## BH2N(C(CH3)(NCH3))(CH3)(ads) on Ru(0001)
rev-vdW-DF2 results
minimum adsorbate–surface B–Ru distance: 2.18 Å
minimum adsorbate–surface H–Ru distance: 1.77 Å
minimum adsorbate–surface N–Ru distance: 2.14 Å
minimum adsorbate–surface C–Ru distance: 2.15 Å
maximum B-H bond length within the adsorbate: 1.35 Å
internal B-N bond length of the adsorbate: 1.50 Å